First-principles data

We ran r2SCAN meta-GGA on BaSbO$_3$ [C2/m] and found that its volume is 15 Å³ per atom.
We ran HSE06 hybrid DFT on the point defect $\mathrm{Ru_{Ti}}$ in TiS$_3$ [P2$_1$/m] (1 out of 8) (remark: doubtful: it includes the strain energy of another functional's geometry) and found that its substitution energy is 3.8 eV.
We ran r2SCAN meta-GGA on ordered Sc$_2$Te$_{0.75}$S$_{0.25}$ [I4mm] and found that its calculated band gap is 0.0 eV.
We ran WC on the point defect $\mathrm{Sb_{Sn}}$ (site 2 of 3) in Sn$_3$Pb$_3$SSe$_5$ [P3m1] (1 out of 12) (remark: doubtful: it includes the strain energy of another functional's geometry) and found that its substitution energy is 1.0 eV.
When U$_3$O$_8$ [P-31m] is calculated with r2SCAN meta-GGA, the formation energy is -3.3 eV per atom. When U3O8 (Amm2) is measured, the formation enthalpy is -845 kcal/mol, or -3.33 eV/atom (298 K).
We ran HSE06 hybrid DFT on the point defect $\mathrm{v_{O}}$ (q = 0) (site 1 of 2) in FeSb$_2$O$_6$ [P4$_2$/mnm] (36-atom supercell, elemental reference states) (remark: doubtful: it includes the strain energy of another functional's geometry) and found that its formation energy is 4.0 eV.
When the point defect $\mathrm{Sb_{S}}$ in UPS [P4/nmm] (x_Sb = 25%) is calculated with DFT (PBEsol), the lattice constant a is 3.849 Å, the lattice constant c is 7.707 Å, the mean distance from the doped site to its 5 nearest neighbours is 2.935 Å and the change in volume per atom is 6.602 %.
We ran DFT-LDA on the point defect $\mathrm{Li_{i}}$ (q = 0) in BiScBa$_2$O$_6$ [R-3] (30 atoms/cell) (remark: doubtful: the moment doesn't fit the electron count, so bands are partly filled on this k-mesh) and found that its net spin moment of the cell is 0.623 μB and its largest spin moment on one atom is 0.117 μB.
We ran r2SCAN meta-GGA on the point defect $\mathrm{As_{i}}$ (q = 0) in ordered GaP$_{0.5}$As$_{0.5}$ [P1] (32 atoms/cell) and found that its largest shift of a host atom is 1.292 Å.
We ran HSE06 hybrid DFT on a TiS(11-20) slab [P6$_3$/mmc] (t$_{film}$ = 14.4 Å) and found that its density of states within about 0.2 eV of the Fermi level is 0.430 states/eV per atom.
When Zn$_6$MgSe$_7$ [R3m] is calculated with r2SCAN meta-GGA, the calculated widest gap near the Fermi level is 1.942 eV and the calculated gap between filled and empty levels is 1.942 eV.
We ran DFT-LDA on rock-salt VN and found that its density of states within about 0.4 eV of the Fermi level is 0.805 states/eV per atom.
We ran TM on the point defect $\mathrm{Ni_{Ru}}$ in Ru$_2$Sc$_3$Mg [P4/mmm] (1 out of 8) and found that its density of states within about 0.4 eV of the Fermi level is 0.554 states/eV per atom.
When CuMgSiO$_4$ [Imma] is calculated with r2SCAN meta-GGA, the density is 4.443 g/cm³, the mean distance to the nearest neighbour is 1.836 Å, the lattice constant a is 5.513 Å, the lattice constant b is 5.833 Å, the lattice constant c is 8.365 Å and the mean distance from Si to its 6 nearest neighbours is 1.813 Å.
We ran r2SCAN+rVV10 on an atomically thin sheet of CrTa$_2$Se$_6$ [C2/m] (1-layer) and found that its work function is 5.0 eV.
When the (001) surface of V2TiO5 [Cmcm] (9.7 Å film) is calculated with r2SCAN meta-GGA, the surface energy is 1.2 J/m².